First-principles data

r2SCAN ΔSCF gives an O atom (of a hydroxyl; neighbours Zn at 2.12 Å (which has 4 O), In at 2.17 Å (5 O), In at 2.21 Å (6 O); H at 0.986 Å; 0.99 Å from the defect) at interstitial H (charge +1; as a hydroxyl; nearest metals In at 2.5 Å, Zn at 2.6 Å, In at 2.6 Å, Zn at 2.7 Å and Ga at 2.9 Å) in a-InGaZnO<sub>4</sub> at a low density of 5.53 g/cm³ (remark: a learned potential made the glass; includes a lasting rearrangement of the glass; without the cell's charged background, about 0.2 eV higher per unit of positive charge) an O 1s core-level shift (CLS) from the mean O binding energy in the pristine film of 1.43 eV.